Calculations on AgGaTe2(101) surface [I-42d] with r²SCAN+rVV10 yield a surface energy per unit area of 0.44 J/m^2.

With r²SCAN+rVV10, we obtain for the (301) surface of TlGaTe2 [I4/mcm] a surface energy per unit area of 0.38 J/m^2.

Calculations on ZrFeAl(110) surface [Amm2] with r2SCAN yield a surface energy per unit area of 2.00 J/m^2.

Calculations on AgHg2InSe4(001) surface [I-42m] with r2SCAN yield a surface energy per unit area of 0.13 J/m^2.